monoclinic La$_2$Rh$_2$In$_3$ intermetallic (C2/m, no. 12) by r²SCAN => resistivity times mean free path along worst axis 25.4 ×10⁻¹⁶ Ω m²
monoclinic cesium potassium vanadium sulfide (CsKVS$_3$) (C2/m, no. 12) by r²SCAN+rVV10 => quadrupole coupling size (K) 1.37 MHz, highest NQR line (K) 0.690 MHz, field gradient Vzz (V) 5.57 ×10²¹ V/m², field gradient's asymmetry (V) 0.60, quadrupole coupling size (V) 7.01 MHz, highest NQR line (V) 1.45 MHz
CuSiF6 (P-1) by r²SCAN shifted to the HSE06 gap => refractive index at long wavelengths 1.42, electronic permittivity 2.03, refractive index at 589 nm 1.43, birefringence at long wavelengths 0.048, birefringence at 589 nm 0.052, Abbe number 96
rhombohedral barium iron fluoride (BaFeF$_6$) (R$\bar{3}$m, no. 166) by r²SCAN => mean spins with what they induce (Fe) 3.98 μB
BaMgPt (Pnma) by r²SCAN => states at the Fermi level 0.33 per eV per atom
Hf2CoIrBi2 (Pm) by r²SCAN => distance to the next valence band 0.00 eV
tetragonal CCo$_6$Ge$_2$ (P4/mmm, no. 123) by r²SCAN => mean interband ε2 from 800 to 2500 nm 32
trigonal europium aluminum germanide (EuAl$_2$Ge$_2$) (P$\bar{3}$m1, no. 164) by r²SCAN => absorption of a small sphere in water (400 to 700 nm) 6.9 μm²/μm³, absorption of a small sphere in water (700 to 1350 nm) 3.6 μm²/μm³
orthorhombic lead lutetium copper selenide (PbLuCuSe$_3$) (Cmcm, no. 63) by r²SCAN (remark: elastically unstable) => density 8.02 g/cm³; vs expt.: PbLuCuSe3 (orthorhombic): density = 8.09 g/cm³ (calculated from X-ray cell)
tetragonal potassium magnesium chromium fluoride (K$_2$MgCrF$_6$) (I4/mmm, no. 139) by r²SCAN+U => site moments (Cr) 3.12 μB
monoclinic manganese carbide (Mn$_5$C$_2$) (C2/c, no. 15) by r²SCAN => unscreened plasma energy of free electrons 2.04 eV, least unscreened plasma energy over polarisations 1.68 eV, lowest plasmon 22.09 eV, sunlight absorbed by an opaque piece 45 %, daylight through a 10 nm film 22 %, width of hyperbolic range 0.00 eV
Ba2MgPt2 (Immm) by r²SCAN => states at the Fermi level 0.60 per eV per atom